| crystal | case | functional | remark | E<sub>seg</sub> relative to a substitutional site in bulk NiAl (negative if bound) [eV] |
|---|---|---|---|---|
| Cl_Ni at the Σ5 (210)[001] STGB of CsCl-type NiAl | substituted for the most compressed Ni atom, one solute atom per 0.73 nm² of grain boundary | r2SCAN meta-GGA | not checked against measurements | -0.97 |